Simulation summary

r2SCAN+rVV10 predicts that the reaction H2O(g) → OH* + H* (dissociative adsorption; OH goes to the Ga atom and H to the P atom) at two bonded surface atoms (bare Ga and bare P) on bare GaP(110) (1.25 nm² cell) has a length of the new O-Ga bond in the product of 1.81 Å and a length of the new H-P bond in the product of 1.42 Å.